Simulation summary

LC-ωPBE-D3(BJ)/SMD//B3LYP-D4 gives the acid-hydrolytic rupture of the Si–N linkage of Si(NH<sub>2</sub>)<sub>3</sub>-N(SiH<sub>3</sub>)<sub>2</sub> (a molecular model of silicon nitride) by H<sub>3</sub>O⁺ in aqueous media (3 further explicit waters, etchant at 1 mol/L, associative path) (remark: this method missed its lab check; in ωB97M-V/SMD it lies below a neighboring minimum, so is no barrier from that side) a fourth transition-state free energy with respect to infinitely separated reactants (hydrogen transfer, 25 °C) of -32.9 kJ/mol.
ωB97M-V/SMD//B3LYP-D4 gives the aqueous cleavage of the Si-N bond of SiF3-NHSiH3 (a cluster model of silicon nitride) by NH2O⁻ (3 further explicit waters, etchant at 1 mol/L, associative path) (remark: this method missed its lab check; in ωB97M-V/SMD it lies below a neighboring minimum, so is no barrier from that side) a fourth transition-state free energy with respect to infinitely separated reactants (hydrogen transfer, 25 °C) of -37.1 kJ/mol and a ΔG‡ of TS5 measured from the separated reactants (H-transfer step, 25 °C) of -52.0 kJ/mol.
PBE0-D3(BJ)/SMD//B3LYP-D4 gives the Ge–Si bond oxidation reaction between Ge(SiH<sub>3</sub>)(OH)<sub>2</sub>-SiH<sub>3</sub> (cluster representation of SiGe) and the aqueous H<sub>2</sub>O<sub>2</sub>/HF system (3 further explicit waters, etchant at 1 mol/L, its parts already together, multistep oxidation) (remark: this method missed its lab check; no saddle was found, so a constrained structure stands in for it) a free energy of the fourth transition state (forming the Si–O bond) with respect to the isolated reactants at 25 °C of 35.4 kJ/mol.
r²SCAN-D4/SMD//B3LYP-D4 gives the aqueous cleavage of the Si-N bond of SiH2(NH2)-NHSiH3 (a cluster model of hydrogen-rich nitride or polysilazane) by water (3 further explicit waters, in pure water, associative path) (remark: this method missed its lab check; no saddle was found, so a constrained structure stands in for it) a TS4 Gibbs energy ΔG referenced to the separate reactants at 25 °C (Si–N bond rupture) of 0.4 kJ/mol.
r²SCAN-D4/SMD//B3LYP-D4 gives the H<sub>3</sub>PO<sub>4</sub>-aided reaction of Si(NH<sub>2</sub>)<sub>2</sub>(OH)-N(SiH<sub>3</sub>)<sub>2</sub> (SiN cluster model) with liquid water to break the Si-N bond (3 further explicit waters, etchant at 1 mol/L, associative path) (remark: this method missed its lab check; in ωB97M-V/SMD it lies below a neighboring minimum, so is no barrier from that side) a fourth transition-state free energy with respect to infinitely separated reactants (hydrogen transfer, 25 °C) of -62.0 kJ/mol and a Gibbs energy of the seventh transition state relative to the separated reactants (H transfer, 25 °C) of -18.3 kJ/mol.
LC-ωPBE-D3(BJ)/SMD//B3LYP-D4 predicts that the aqueous cleavage of the Si-O bond of Si(NHSiH3)2(OH)-OSiH3 (a cluster model of silicon oxynitride) by HF with H3O⁺ (3 further explicit waters, etchant at 1 mol/L, its parts already together, associative path) (remark: this method missed its lab check; in ωB97M-V/SMD it lies below a neighboring minimum, so is no barrier from that side) has a free energy of TS4 (2 hydrogen transfers) relative to the isolated reactants at 25 °C of -9.9 kJ/mol.
LC-ωPBE-D3(BJ)/SMD//B3LYP-D4 predicts that the aqueous cleavage of the Ge-O bond of Ge(OH)2F-OSiH3 (a cluster model of SiGe's oxide) by HF2⁻ (3 further explicit waters, etchant at 1 mol/L, associative path) (remark: this method missed its lab check) has a TS4 Gibbs energy ΔG referenced to the separate reactants at 25 °C (Ge–O bond rupture) of 13.6 kJ/mol and a ΔG<sub>PC</sub> relative to isolated reactants (T = 25 °C) of -7.0 kJ/mol.
ωB97M-V/C-PCM//B3LYP-D4 gives the aqueous cleavage of the Si-N bond of SiF3-N(SiH3)2 (a cluster model of silicon nitride) by acid hydrolysis with H3O⁺ (3 further explicit waters, etchant at 1 mol/L, associative path) (remark: this method missed its lab check) a TS4 Gibbs energy ΔG referenced to the separate reactants at 25 °C (Si–N bond rupture) of 49.1 kJ/mol and a ΔG<sub>PC</sub> relative to isolated reactants (T = 25 °C) of 6.8 kJ/mol.
ωB97M-V/SMD//B3LYP-D4 predicts that the aqueous cleavage of the Si-N bond of Si(SiH3)(NH2)2-NHSiH3 (a cluster model of silicon-rich nitride) by water (3 further explicit waters, in pure water, associative path) (remark: this method missed its lab check) has a TS4 Gibbs energy ΔG referenced to the separate reactants at 25 °C (Si–N bond rupture) of 17.5 kJ/mol and a ΔG<sub>PC</sub> relative to isolated reactants (T = 25 °C) of -34.0 kJ/mol.
ωB97M-V/C-PCM//B3LYP-D4 gives Si-N bond scission by aqueous NH<sub>3</sub> in SiF<sub>3</sub>-NHSiH<sub>3</sub> (a model cluster for Si3N4) (3 further explicit waters, etchant at 1 mol/L, associative path) (remark: this method missed its lab check) a TS4 Gibbs energy ΔG referenced to the separate reactants at 25 °C (Si–N bond rupture) of -6.4 kJ/mol and a ΔG<sub>PC</sub> relative to isolated reactants (T = 25 °C) of -28.4 kJ/mol.
r²SCAN-D4/SMD//B3LYP-D4 gives the aqueous cleavage of the Si-O bond of SiF2-O in the ring SiF2O(SiH2O)3 (a cluster model of SiO2) by HF2⁻ (3 further explicit waters, etchant at 1 mol/L, associative path) (remark: this method missed its lab check) a TS4 Gibbs energy ΔG referenced to the separate reactants at 25 °C (Si–O bond rupture) of -0.6 kJ/mol and a ΔG<sub>PC</sub> relative to isolated reactants (T = 25 °C) of -20.7 kJ/mol.
r²SCAN-D4/SMD//B3LYP-D4 predicts that the NH<sub>3</sub>-assisted In-As hydrolysis step in aqueous etching of InAs (modeled by the In(OH)<sub>2</sub>(H<sub>2</sub>O)-AsH<sub>2</sub> cluster) (3 further explicit waters, etchant at 1 mol/L, a path on which the metal first binds the new group) (remark: this method missed its lab check; in ωB97M-V/SMD it lies below a neighboring minimum, so is no barrier from that side; includes the metal's uptake of water; the metal may hold too few waters) has a TS4 Gibbs energy ΔG referenced to the separate reactants at 25 °C (In–As bond rupture) of 33.4 kJ/mol.
r²SCAN-D4/SMD//B3LYP-D4 gives the aqueous cleavage of the Ge-N bond of Ge(OH)3-NHGeH3 (a cluster model of germanium oxynitride) by F⁻ (3 further explicit waters, etchant at 1 mol/L, associative path) (remark: this method missed its lab check) a TS4 Gibbs energy ΔG referenced to the separate reactants at 25 °C (Ge–N bond rupture) of 32.3 kJ/mol and a ΔG<sub>PC</sub> relative to isolated reactants (T = 25 °C) of -4.7 kJ/mol.
ωB97M-V/C-PCM//B3LYP-D4 predicts that Si-O bond breaking by HF<sub>2</sub>⁻(aq) in SiO<sub>2</sub> modeled as a Si(OH)F<sub>2</sub>-OSiH<sub>3</sub> cluster (4 further explicit waters, etchant at 1 mol/L, associative path) (remark: this method missed its lab check) has a TS4 Gibbs energy ΔG referenced to the separate reactants at 25 °C (Si–O bond rupture) of 1.4 kJ/mol and a ΔG<sub>PC</sub> relative to isolated reactants (T = 25 °C) of -19.0 kJ/mol.
DLPNO-CCSD(T)/CBS//B3LYP-D4 plus ωB97M-V/SMD solvation predicts that the aqueous cleavage of the B-N bond of B(OH)2-NHBH2 (a cluster model of boron nitride) by HF with H3O⁺ (3 further explicit waters, etchant at 1 mol/L, its parts already together, associative path) (remark: this method missed its lab check) has a G(TS4) − G(separated reactants) for B–N cleavage with H transfer at 25 °C of 34.2 kJ/mol and a ΔG<sub>PC</sub> relative to isolated reactants (T = 25 °C) of -9.7 kJ/mol.
LC-ωPBE-D3(BJ)/SMD//B3LYP-D4 predicts that Si-O scission by OH⁻(aq) in SiF<sub>3</sub>-OSi(CH<sub>3</sub>)<sub>3</sub> (silylated oxide/low-k cluster model) (3 further explicit waters, etchant at 1 mol/L, associative path) (remark: this method missed its lab check; in ωB97M-V/SMD it lies below a neighboring minimum, so is no barrier from that side) has a TS4 Gibbs energy ΔG referenced to the separate reactants at 25 °C (Si–O bond rupture) of -10.1 kJ/mol.
LC-ωPBE-D3(BJ)/SMD//B3LYP-D4 gives H<sub>2</sub>PO<sub>4</sub>⁻-promoted hydrolytic scission of the Si–N bond of the Si3N4 model cluster Si(NHSiH<sub>3</sub>)<sub>2</sub>(NH<sub>2</sub>)-NH<sub>2</sub> in water (3 further explicit waters, etchant at 1 mol/L, associative path) (remark: this method missed its lab check; in ωB97M-V/SMD it lies below a neighboring minimum, so is no barrier from that side) a fourth transition-state free energy with respect to infinitely separated reactants (hydrogen transfer, 25 °C) of -18.1 kJ/mol.
ωB97M-V/SMD//B3LYP-D4 gives Si–N bond scission by NH<sub>4</sub>⁺/HF<sub>2</sub>⁻ in water for the SiF<sub>3</sub>-N(SiH<sub>3</sub>)<sub>2</sub> cluster model of silicon nitride (3 further explicit waters, etchant at 1 mol/L, its parts already together, associative path) (remark: this method missed its lab check) a TS4 Gibbs energy ΔG referenced to the separate reactants at 25 °C (Si–N bond rupture) of -50.8 kJ/mol and a ΔG<sub>PC</sub> relative to isolated reactants (T = 25 °C) of -71.5 kJ/mol.
ωB97M-V/SMD//B3LYP-D4 gives the H<sub>2</sub>SO<sub>4</sub>-aided reaction of Si(NH<sub>2</sub>)<sub>3</sub>-NHSiH<sub>3</sub> (SiN cluster model) with liquid water to break the Si-N bond (3 further explicit waters, etchant at 1 mol/L, its parts already together, associative path) (remark: this method missed its lab check) a free energy of the fourth transition state (forming the Si–O bond) with respect to the isolated reactants at 25 °C of -67.8 kJ/mol, a ΔG for forming the fourth intermediate, an adduct, from the isolated reactants at 25 °C of -100.6 kJ/mol, a Gibbs free energy at 25 °C of adduct intermediate Int5 referenced to the infinitely separated reactants of -113.4 kJ/mol, a G(Int6, adduct) − G(separated reactants) at 25 °C of -135.6 kJ/mol, a Gibbs energy of the seventh transition state relative to the separated reactants (Si-N breaks, 25 °C) of -104.0 kJ/mol and a ΔG<sub>PC</sub> relative to isolated reactants (T = 25 °C) of -128.5 kJ/mol.
ωB97M-V/SMD//B3LYP-D4 gives the aqueous cleavage of the Si-O bond of SiF3-OB(OH)3⁻ (a cluster model of borosilicate glass) by water (3 further explicit waters, in pure water, associative path) (remark: this method missed its lab check; no saddle was found, so a constrained structure stands in for it) a TS4 Gibbs energy ΔG referenced to the separate reactants at 25 °C (Si–O bond rupture) of 24.8 kJ/mol.
PBE0-D3(BJ)/SMD//B3LYP-D4 gives the breaking of the Si-N bond of the SiN_x model cluster Si(NH<sub>2</sub>)<sub>3</sub>-NHSiH<sub>3</sub> by the HF/H<sub>3</sub>O⁺ pair in water (3 further explicit waters, etchant at 1 mol/L, its parts already together, associative path) (remark: this method missed its lab check; in ωB97M-V/SMD it lies below a neighboring minimum, so is no barrier from that side) a fourth transition-state free energy with respect to infinitely separated reactants (hydrogen transfer, 25 °C) of -116.9 kJ/mol.
r²SCAN-D4/SMD//B3LYP-D4 gives the breaking of the Si-N bond by HF<sub>2</sub>⁻(aq) in SiN_x modeled as the cluster Si(NH<sub>2</sub>)<sub>3</sub>-NHSiH<sub>3</sub> (3 further explicit waters, etchant at 1 mol/L, associative path) (remark: this method missed its lab check) a TS4 Gibbs energy ΔG referenced to the separate reactants at 25 °C (Si–N bond rupture) of 6.7 kJ/mol and a ΔG<sub>PC</sub> relative to isolated reactants (T = 25 °C) of -34.0 kJ/mol.
LC-ωPBE-D3(BJ)/SMD//B3LYP-D4 gives the aqueous cleavage of the Hf-O bond of Hf(OH)3-OHf(OH)3 (a cluster model of HfO2) by HF2⁻ (1 further explicit water, etchant at 1 mol/L, a path on which the metal first binds the new group) (remark: this method missed its lab check; includes the metal's uptake of water; the metal may hold too few waters; with so few waters the separated reactants lie too high, so the etchant seems too reactive; forms with a further bridge, which can be much lower, were left out) a TS4 Gibbs energy ΔG referenced to the separate reactants at 25 °C (Hf–O bond rupture) of -74.0 kJ/mol and a ΔG<sub>PC</sub> relative to isolated reactants (T = 25 °C) of -86.2 kJ/mol.
r²SCAN-D4/SMD//B3LYP-D4 gives the scission by HF(aq) with H<sub>3</sub>PO<sub>4</sub>(aq) of the Si–N bond in the Si(NH<sub>2</sub>)<sub>3</sub>-NH<sub>2</sub> cluster model of SiN_x (3 further explicit waters, etchant at 1 mol/L, its parts already together, associative path) (remark: this method missed its lab check) a TS4 Gibbs energy ΔG referenced to the separate reactants at 25 °C (Si–N bond rupture) of -117.5 kJ/mol and a ΔG<sub>PC</sub> relative to isolated reactants (T = 25 °C) of -176.3 kJ/mol.